formula & space group & case & method & remark & result & measured \\
\hline
Sr2TiRuS6 & I4/m & - & MACE-MPA-0 (machine-learned potential) & - & C44 24.64 GPa; Voigt-Reuss-Hill Poisson ratio ν$_{VRH}$ 0.338; isotropic aggregate V$_{P}$ 5.472 km/s; polycrystalline transverse sound velocity 2.704 km/s; θ$_{D}$ from elastic constants 328.7 K & - \\
La2ScRuO6 & P4/mmm & - & SevenNet-l3i5 (machine-learned potential) & - & volume 13.1 Å³/atom & - \\
BiAs$_{3}$Se$_{3}$Te$_{3}$ & - & two-dimensional (2D) nanosheet, with the lattice vectors of BiSb$_{3}$Se$_{3}$Te$_{3}$ & r2SCAN meta-GGA & - & conduction band minimum below the vacuum level 4.98 eV & - \\
hcp elemental iron & P6$_{3}$/mmc & - & EAM (force field) & - & bulk modulus B$_{0}$ 130 GPa & Fe (α, Im-3m): bulk modulus = 170 GPa \\
NbBiSe$_{4}$ & Cmmm & - & DFT (PBEsol) & - & heat of formation -0.32 eV atom⁻¹ & - \\
rock salt lithium chloride & Fm$\bar{3}$m & +2.4% (110) biaxial strain & DFT (PBEsol) & - & lowest Γ-point phonon frequency excluding acoustic modes (imaginary reported as negative) 155.0 cm-1; mean electronic dielectric constant ε$_{∞}$ 3.034; directionally averaged long-wavelength refractive index 1.742 & unstrained LiCl (Fm-3m): electronic permittivity = 2.7 (table mostly at 300 K), refractive index = 1.662 (at 589 nm, 298 K) \\
Ga$_{2}$InScO$_{6}$ & Cm & +1% (001) biaxial strain & DFT (PBE) & - & electron band mass 0.26 m0 & - \\
ScGe$_{2}$SbTe$_{5}$ & P3m1 & +3% (0001) biaxial strain & GLLB-SC & - & calculated direct band gap 0.641 eV & - \\
NiPt$_{2}$IrGe$_{2}$ & P$\bar{4}$m2 & - & DFT (PBE) & - & heat of formation -0.29 eV atom⁻¹ & - \\
CsAlHf2S5O & Amm2 & - & SevenNet-l3i5 (machine-learned potential) & - & lowest Γ-point phonon frequency excluding acoustic modes (imaginary reported as negative) 12.45 cm-1 & - \\
AlGa$_{4}$InSb$_{6}$ & R3 & - & PET-OMat-S+D3(BJ) (machine-learned potential) & - & C44 21.37 GPa; Voigt-Reuss-Hill Poisson ratio ν$_{VRH}$ 0.277; theoretical Vickers hardness (H$_{v}$, empirical model) 3.819 GPa; isotropic aggregate V$_{P}$ 3.923 km/s; polycrystalline transverse sound velocity 2.178 km/s; θ$_{D}$ from elastic constants 232.7 K & - \\
FeSi-type ruthenium monosilicide & - & - & DFT (PBE) & - & Voigt-Reuss-Hill Poisson ratio ν$_{VRH}$ 0.292; isotropic aggregate V$_{P}$ 6.481 km/s; polycrystalline transverse sound velocity 3.512 km/s; θ$_{D}$ from elastic constants 492.3 K & - \\
AlB2-type calcium disilicide & P6/mmm & - & DFT (PBEsol) & - & mean density of states in a window of roughly ±0.2 eV centred on E$_{F}$ 0.505 states/eV per atom; mean magnitude of the group velocity on the Fermi surface 6.697 10⁵ m/s; energy relative to the R$\bar{3}$m phase 55.96 meV atom⁻¹ & - \\
Hg$_{2}$La & P6/mmm & - & CHGNet 0.3.0 (machine-learned potential) & without LO-TO splitting & maximum zone-center phonon frequency (no LO-TO splitting) 78 cm-1 & - \\
TaSiC$_{2}$ & P3m1 & +2.4% (0001) biaxial strain & DFT (PBEsol) & - & a-axis lattice constant 3.270 Å; lattice parameter c 16.26 Å; density ρ 7.710 g/cc; average nearest-neighbor distance ⟨d$_{NN}$⟩ 1.973 Å; minimum first-shell coordination distance d$_{min}$ of C 1.903 Å; distance from C to its farthest first-shell neighbor 2.133 Å & - \\
Be5Sc & P6/mmm & -1% biaxial strain in the (0001) plane & r2SCAN meta-GGA & - & a-axis lattice constant 4.492 Å; lattice parameter c 3.525 Å; density ρ 2.427 g/cc; average nearest-neighbor distance ⟨d$_{NN}$⟩ 2.256 Å; minimum first-shell coordination distance d$_{min}$ of Be 2.188 Å; distance from Be to its farthest first-shell neighbor 2.246 Å & unstrained Be5Sc (CaCu5 type, P6/mmm): a = 4.55, c = 3.5 Å; unstrained Be5Sc (P6/mmm): density = 2.381 g/cm³ (X-ray density) \\
PbSrCe$_{2}$O$_{6}$ & R3 & -3% (11$\bar{2}$0) biaxial strain & HSEsol & - & calculated energy gap 3.54 eV & - \\
face-centered cubic gold & - & - & RPBE & - & mean density of states in a window of roughly ±0.2 eV centred on E$_{F}$ 0.290 states/eV per atom; mean magnitude of the group velocity on the Fermi surface 13.59 10⁵ m/s & - \\
Cd2SSe & P3m1 & P3m1 order with 33% unlike pairs & RPBE & - & volume 29.2 Å³/atom & - \\
In$_{2}$PAs & Pmn2$_{1}$ & uniaxially strained by -0.5% along [100] & DFT (PBE) & - & volume 27.8 Å³/atom & - \\
HgCdSeTe & Pmm2 & +5.4% shear deformation between [001] and [010] & DFT (PBEsol) & - & strain energy 5.540 meV atom⁻¹; shear stress component 1.056 GPa & - \\
Au$_{2}$CoRh & C2/m & - & SevenNet-l3i5 (machine-learned potential) & without LO-TO splitting & maximum zone-center phonon frequency (no LO-TO splitting) 213 cm-1 & - \\
α-hexaboron monoxide & - & uniaxially strained by -1.6% along [1$\bar{1}$00] & DFT (PBEsol) & without LO-TO splitting & maximum zone-center phonon frequency (no LO-TO splitting) 1161 cm-1 & - \\
NiMnBa$_{2}$O$_{6}$ & P4/mmm & uniaxially strained by +0.5% along [110] & DFT (PBE) & - & net spin moment 0.40 μB per atom & - \\
Co$_{2}$RhW & P4/mmm & with the lattice vectors of TaRhCo$_{2}$ & DFT (PBE) & - & calculated energy gap 0.00 eV & - \\
V$_{3}$TaN$_{4}$ & R$\bar{3}$m & at 1.5 GPa & r2SCAN meta-GGA & - & volume 9.1 Å³/atom & - \\
AgSrSeCl & P4/nmm & - & DFT (PBEsol) & - & hole effective mass m$_{h}$* harmonically averaged over directions 0.573 m0 & - \\
CuKH$_{3}$ & I4/mcm & uniaxially strained by +2.4% along [110] & DFT (PBEsol) & doubtful: the cells may differ in a second way, such as a distortion that only some of them made, so their differences needn't come from the stated change & average nearest-neighbor distance ⟨d$_{NN}$⟩ 1.813 Å & - \\
NiCaSrF$_{6}$ & Aea2 & - & PBE+U & - & heat of formation -3.55 eV atom⁻¹ & - \\
wurtzite zinc monoselenide & - & +3% (0001) biaxial strain & Stillinger-Weber (force field) & - & strain energy 15.23 meV atom⁻¹; average in-plane normal stress (+ tensile, − compressive) 3.673 GPa & - \\
AlGa$_{2}$P$_{3}$ & P3m1 & - & GW (G0W0@PBE) & - & calculated energy gap 2.23 eV & - \\
Re$_{8}$Ti$_{3}$Zr & P3m1 & - & DFT (PBEsol) & - & volume 16.2 Å³/atom & - \\